Calculated properties

crystal, case, method, "Nb-L bond length in the reactant (L = leaving ligand, bound through N) [Å]", total Wiberg-Mayer bond order to the leaving ligand, relaxed bond stiffness (inverse compliance) of the bond being cleaved [N/m], Bader fragment charge of the leaving ligand before dissociation [e], electronic dissociation energy with fragments kept at their geometries in the reactant [kJ mol⁻¹]
gas-phase reaction NbCl4(hmds) → NbCl4 + hmds, hmds: bis(trimethylsilyl)amido, PBE0-D3(BJ), 1.891, 1.30, 366, -0.25, 477
the gas-phase reaction NbCl4(NiPr2) → NbCl4 + NiPr2, -, PBE0-D3(BJ), 1.886, 1.30, 426, -0.18, 403